First-principles data

formula	symmetry	case	method	remark	result
Li-Mg-Ag compound LiMg₂Ag	Fm3̄m, No. 225	under uniaxial strain of +1.5% in the [111] direction	r²SCAN	-	density of states within about 0.2 eV of the Fermi level 0.322 states/eV per atom; mean Fermi velocity 10.92 10⁵ m/s; energy relative to the unstrained cell 1.011 meV/atom; uniaxial stress, positive in tension 1.345 GPa
Nb₂CSi	Pmmn, No. 59	-	PBE	-	density of states within about 0.2 eV of the Fermi level 0.594 states/eV per atom
RbCuMnN2	P-4m2	at 1.5 GPa	PBE	-	density of states within about 0.2 eV of the Fermi level 0.402 states/eV per atom; spin polarisation near the Fermi level 85.26 %; largest spin moment on one atom 2.622 μB
NbO2	R-3m	-	PBE+D3(BJ)	-	density of states within about 0.2 eV of the Fermi level 0.858 states/eV per atom; mean Fermi velocity 2.653 10⁵ m/s
SiSn	Fm3̄m, No. 225	-	PBE	-	density of states within about 0.2 eV of the Fermi level 0.546 states/eV per atom; energy relative to the P-3m1 structure 92.73 meV/atom
manganese telluride (MnTe)	P6₃/mmc, No. 194	-	PBEsol	not the ground state; doubtful	density of states within about 0.2 eV of the Fermi level 1.005 states/eV per atom; mean Fermi velocity 3.385 10⁵ m/s; spin polarisation near the Fermi level -35.11 %
Zr-Nb compound ZrNb₅	P2/m, No. 10	uniaxially strained by +1.5% along [010], zero transverse strain	PBE+SOC	-	density of states within about 0.2 eV of the Fermi level 1.532 states/eV per atom
Cs₄Si₃Se₃	Fmm2, No. 42	-	PBEsol	-	density of states within about 0.2 eV of the Fermi level 0.268 states/eV per atom
Pt-Hg-In compound PtHgIn	P3m1, No. 156	(0001) in-plane biaxial strain of -3.6%, no out-of-plane cell relaxation	PBEsol	-	density of states within about 0.2 eV of the Fermi level 0.381 states/eV per atom; energy relative to the unstrained cell 45.37 meV/atom; mean in-plane stress, positive in tension -9.998 GPa
MnP-type PtSi	-	under biaxial strain of +1% in the (001) plane	PBEsol	-	density of states within about 0.2 eV of the Fermi level 0.229 states/eV per atom; energy relative to the unstrained cell 2.595 meV/atom; mean in-plane stress, positive in tension 2.792 GPa
zirconium titanium selenide (ZrTiSe₄)	Cmmm, No. 65	-	PBE	doubtful	density of states within about 0.2 eV of the Fermi level 0.148 states/eV per atom
RuPdGe	P4/nmm	-	PBE	-	density of states within about 0.2 eV of the Fermi level 1.186 states/eV per atom; spin polarisation near the Fermi level -3.55 %; largest spin moment on one atom 0.470 μB
SbVSe₄	P6̄m2, No. 187	under uniaxial strain of +1% in the [112̄0] direction	PBE+D3(BJ)	-	density of states within about 0.2 eV of the Fermi level 0.436 states/eV per atom; spin polarisation near the Fermi level -21.44 %; largest spin moment on one atom 0.972 μB; energy relative to the unstrained cell 0.716 meV/atom; uniaxial stress, positive in tension 0.897 GPa
tungsten manganese boride (W₃Mn₃B₄)	Amm2, No. 38	-	optB86b-vdW	-	density of states within about 0.2 eV of the Fermi level 0.560 states/eV per atom; spin polarisation near the Fermi level 15.04 %; largest spin moment on one atom 1.894 μB
HgMgSeTe	P4/mmm, No. 123	-	PBEsol	-	density of states within about 0.2 eV of the Fermi level 0.269 states/eV per atom; mean Fermi velocity 7.530 10⁵ m/s
SnGeSi	P3m1, No. 156	under uniaxial strain of +2.4% in the [0001] direction	MS2	-	density of states within about 0.2 eV of the Fermi level 0.015 states/eV per atom
Ti-W compound TiW	P4/mmm, No. 123	-	PBE	-	density of states within about 0.2 eV of the Fermi level 1.178 states/eV per atom; mean Fermi velocity 3.899 10⁵ m/s; spin polarisation near the Fermi level -2.96 %; largest spin moment on one atom 0.296 μB
Ir-Rh-Al compound Ir₃RhAl₄	Im3̄m, No. 229	-	r²SCAN	doubtful	density of states within about 0.2 eV of the Fermi level 0.229 states/eV per atom
SrFeNO₂	P4/mmm, No. 123	under biaxial strain of -1% in the (001) plane	PBEsol	-	density of states within about 0.2 eV of the Fermi level 0.413 states/eV per atom; spin polarisation near the Fermi level 7.85 %; largest spin moment on one atom 2.304 μB
W4FeNiB4	C2/m	-	PBEsol	-	density of states within about 0.2 eV of the Fermi level 0.385 states/eV per atom
manganese cobalt arsenide (MnCoAs)	P4/nmm, No. 129	under biaxial strain of +2% in the (001) plane	PBEsol	doubtful	density of states within about 0.2 eV of the Fermi level 0.368 states/eV per atom; spin polarisation near the Fermi level -15.02 %
Co-Ni-Cu compound CoNi₄Cu₅	P6̄m2, No. 187	under biaxial strain of -0.75% in the (0001) plane	r²SCAN	doubtful	density of states within about 0.2 eV of the Fermi level 1.055 states/eV per atom
Hf3Mo3Sn2	R32	-2.4% biaxial strain in the (11-20) plane	MS2	-	density of states within about 0.2 eV of the Fermi level 0.853 states/eV per atom
Cu2FCl	P4/mmm	at 2 GPa	PBEsol	doubtful	density of states within about 0.2 eV of the Fermi level 0.048 states/eV per atom